Calculations on the formation of the neutral complex [Mn(C2O4)(H2O)4] from [Mn(H2O)6]²⁺ and C2O4²⁻ with release of 2 H2O in aqueous solution (ligand, in any protonation state: oxalate) with r²SCAN-D4/SMD//B3LYP-D4 with 12 explicit outer waters (remark: the same calculation in ωB97M-V/SMD missed its lab check; the method's mean absolute error on like measurements is 1.9 log units) yield a log10 of the binding constant at 25 °C of 7.2.
With ωB97M-V/C-PCM//B3LYP-D4 with no outer waters, we obtain for the aqueous equilibrium [Cu(H2O)4]⁺ + C7H6N2 ⇌ [Cu(C7H6N2)(H2O)2]⁺ + 2 H2O (ligand, in any protonation state: benzimidazole) (remark: the same calculation in ωB97M-V/SMD missed its lab check) a log10 of the binding constant at 25 °C of 6.7.
Calculations on the reaction [Ba(H2O)9]²⁺ + F⁻ ⇌ [BaF(H2O)7]⁺ + 2 H2O in aqueous solution with LC-ωPBE-D3(BJ)/SMD//B3LYP-D4 with no outer waters (remark: the same calculation in ωB97M-V/SMD missed its lab check; the method's mean absolute error on like measurements is 8.8 log units) yield a log10 of the binding constant at 25 °C of 11.4.
Calculations on the reaction [Fe(NH3)3(H2O)3]³⁺ + NH3 ⇌ [Fe(NH3)4(H2O)2]³⁺ + H2O in aqueous solution with LC-ωPBE-D3(BJ)/SMD//B3LYP-D4 with no outer waters (remark: the same calculation in ωB97M-V/SMD missed its lab check; the method's mean absolute error on like measurements is 8.8 log units) yield a log10 of the binding constant at 25 °C of 5.4.
With ωB97M-V/C-PCM//B3LYP-D4 with no outer waters, we obtain for the reaction [Ag(H2O)5]⁺ + C3H2O4²⁻ ⇌ [Ag(C3H2O4)(H2O)2]⁻ + 3 H2O in aqueous solution (ligand, in any protonation state: malonate) (remark: the same calculation in ωB97M-V/SMD missed its lab check; a structure keeps a stray imaginary mode) a log10 of the binding constant at 25 °C of 9.3.
Calculations on the formation of the neutral complex [Ni(C2H2O2S)(H2O)4] from [Ni(H2O)6]²⁺ and C2H2O2S²⁻ with release of 2 H2O in aqueous solution (ligand, in any protonation state: thioglycolate) with ωB97M-V/C-PCM//B3LYP-D4 with no outer waters (remark: the same calculation in ωB97M-V/SMD missed its lab check) yield a log10 of the binding constant at 25 °C of 25.1.
Calculations on the reaction [Ru(H2O)6]³⁺ + N2H4 ⇌ [Ru(N2H4)(H2O)5]³⁺ + H2O in aqueous solution (ligand, in any protonation state: hydrazine) with r²SCAN-D4/SMD//B3LYP-D4 with no outer waters (remark: the same calculation in ωB97M-V/SMD missed its lab check; the method's mean absolute error on like measurements is 8.8 log units) yield a log10 of the binding constant at 25 °C of 15.3.
With ωB97M-V/SMD//B3LYP-D4 with no outer waters, we obtain for [Fe(H2O)6]³⁺ + CHN4⁻ ⇌ [Fe(CH2N4)(OH)(H2O)4]²⁺ + H2O in water (ligand, in any protonation state: tetrazolate) (remark: this method missed its lab check; the method's mean absolute error on like measurements is 8.1 log units) a log10 of the binding constant at 25 °C of 13.3 and a standard Gibbs energy of reaction at 25 °C of -76.2 kJ/mol.